DFT results

At the RPBE on r²SCAN geometries level, iridium impurity atoms dissolved in orthorhombic MoN (Pnma, orthorhombic) (rich limits from the elemental reference phases or the onset of spontaneous vacancy formation, neglecting secondary compound phases) (remark: the same calculation in r2SCAN missed its lab check; the perfect host can distort, which makes this less sure; this route is in doubt) shows a Q (V_Mo mechanism, equilibrium, Mo-rich, from the most stable site) of 2.70 eV and a Q (V_Mo mechanism, equilibrium, N-rich, from the most stable site) of 2.26 eV.
According to optB86b-vdW on r²SCAN geometries, dissolved Al in Mo3Si (Pm-3n) (rich limits set by the pure elements or spontaneous vacancies, ignoring other compounds) (remark: the same calculation in r2SCAN missed its lab check; this route is in doubt) has a Q (V_Mo mechanism, equilibrium, Mo-rich, from the most stable site) of 6.05 eV and a Q (V_Mo mechanism, equilibrium, Si-rich, from the most stable site) of 4.02 eV.